Nb₄BC₇ (P6̄m2, no. 187) by MS-B86bl (remark: doubtful: the cell and its end members may not have kept one structure) → energy of mixing from NbB2 and NbC2 in the P63/mmc structure -60.78 meV/atom
Nb₄B₇C (P6̄m2, no. 187) by hybrid DFT (HSE06) (remark: doubtful: the cell and its end members may not have kept one structure) → energy of mixing from NbB2 and NbC2 in the P63/mmc structure -2.160 meV/atom